Q: What does DFT (r2SCAN) give for the (001) surface of Rh2Pd13 (space group P-1) (7.6 Å film)?
A: The mean nearest-neighbour distance is 2.642 Å, the geometric slab thickness excluding atomic radii is 6.663 Å and the shortest interatomic distance d<sub>min</sub> is 2.586 Å.

Task: estimate the optPBE-vdW result for the (11-20) surface of Hf2ZrTiN4 (space group R-3m) (7.9 Å film).
Answer: work function φ 3.68 eV

Task: estimate the PET-OMAD-S (machine-learned potential) result for the (110) Ti<sub>3</sub>Mo surface (space group Imma, orthorhombic) (6.8 Å thick).
Answer: surface energy γ 1.91 J m-2

Q: What does DFT (PBEsol) give for the (001) Ti<sub>5</sub>NbIr<sub>6</sub> surface (space group Immm, orthorhombic) (12.2 Å thick)?
A: The work function φ is 4.55 eV.

Q: What does PET-OMAD-S (machine-learned potential) give for a neutral vacant phosphorus site (site 6 of 6) in GaB<sub>2</sub>P<sub>3</sub> (space group P3m1, trigonal) (48-site supercell, all Δμ = 0 relative to the elemental phases)?
A: The E<sub>form</sub> is 4.34 eV.

Q: What does DFT (r2SCAN) give for the (10-11) α-titanium surface (space group P6<sub>3</sub>/mmc, hexagonal) (19.8 Å thick)?
A: The work function φ is 3.94 eV.
In the lab, Ti (P63/mmc) shows a work function of 4.2 eV (photoelectric emission).

Q: What does DFT (PBEsol) give for Pd<sub>2</sub>Cu<sub>2</sub>In (space group C2/m, monoclinic)?
A: The DOS within ~0.4 eV of E<sub>F</sub> is 0.368 states/eV per atom.

Q: What does DFT (r2SCAN) give for scandium on the titanium site (next to 4 Pd and 4 Ti) in Ti<sub>2</sub>PdZn (space group F-43m, cubic) (1/16 substitution)?
A: The DOS within ~0.4 eV of E<sub>F</sub> is 0.735 states/eV per atom, the spin polarization near E<sub>F</sub> is 53.90 %, the total spin magnetic moment of the cell is 17.91 μ_B and the maximum spin magnetic moment on a single atom is 1.291 μ_B.